DFT results

According to r2SCAN meta-GGA, a Zn atom (bonded to 5 O; 2.13 Å from the defect) at an O vacancy (charge +2; the missing O was bonded to 1 In, 1 Ga and 2 Zn; nearest metals Zn at 2.0 Å, Ga at 2.1 Å, Zn at 2.1 Å, In at 2.9 Å and Zn at 3.1 Å) in a-InGaZnO4 at a low density of 4.75 g/cm³ (remark: not checked against measurements; a learned potential made the glass; without the cell's charged background, about 0.2 eV higher per unit of positive charge; with the core hole its sign may differ) has an initial-state zinc 1s core-electron binding energy minus its mean value in the film without defects of 0.01 eV and an initial-state ΔBE(Zn 1s) vs. the same atom without the defect of 0.44 eV.